| Compound | System | Functional | Remark | Result |
|---|---|---|---|---|
| the reaction ZrCl4* + SiH3* → ZrCl3* + SiH3Cl* on Si-terminated ZrSi2(021) (axes c < a < b) | - | r2SCAN+rVV10//rev-vdW-DF2 | this method puts whole depositions too far uphill | reaction energy (each species adsorbed separately) 0.93 eV |
| hydrogenated amorphous silicon, with 10% H (modelled as H12Si108) | reaction Si-H + H2O → Si-OH + H2 of one molecule with one Si-H bond, mean over 3 typical bonds | rev-vdW-DF2 on r2SCAN+rVV10 geometries | the same calculation in r2SCAN+rVV10 missed its lab check on reaction energies; a learned potential made the glass; some cells of the glass have a lower form | reaction energy (from the free gas and the empty glass, with the by-product removed to the gas, negative if favourable) -0.54 eV |
| porous organosilicate glass (SiCOH) with two methyl groups to three Si (modelled as Si27C18O45H54) | reaction Si-O + NH3 → Si-NH2 + H-O of one molecule with one Si-O bond, at one 1.64 Å bond picked for a low transition state, with the attacked Si bonded to 3 O and 1 C, and the leaving O to 2 Si at an angle of 131° to the bond | rev-vdW-DF2 on r2SCAN+rVV10 geometries | the same calculation in r2SCAN+rVV10 missed its lab check on reaction energies; the glass is a bond-switching model | reaction energy (from the free gas and the empty glass, negative if favourable) 0.35 eV |
| the reaction HCl* + O* → OH* + Cl* on Al/Ni-terminated NiAl(110) | - | r2SCAN+rVV10//rev-vdW-DF2 | not checked against measurements | reaction energy (each species adsorbed separately) -0.92 eV |
| *POF3 → *PF2O + *F over Mo(110) | - | rev-vdW-DF2 | not checked against measurements | reaction energy (each species adsorbed separately) -1.47 eV |
| reaction Ni(CH2CHCH2)(Cp)* + O* → Ni(cyclo[CCHCHCHCH])(CH2CHCH2)* + OH* on Ni(111) | - | optB88-vdW//rev-vdW-DF2 | this method puts whole depositions too far uphill | reaction energy (each species adsorbed separately) -1.52 eV |
| amorphous SiO2 after drying, with exposed, strained Si and a free OH coverage of 1.4 per nm² | reaction B2H6 → B2H5* + H* (in which further bonds part too, opening one of the surface's Si-O bonds), supercell area of 1.45 nm² | optB88-vdW//r2SCAN+rVV10 | not checked against measurements; one patch of a glass that a learned potential made; other bonds change too; the slab has a lower form | reaction energy (from the separated reactants to the adsorbed products) -1.68 eV |
| F atom transfer from adsorbed SiCl2F to the Si-terminated CoSi2(111) surface, leaving SiCl2* | - | rev-vdW-DF2 | not checked against measurements | reaction energy (each species adsorbed separately) 0.34 eV |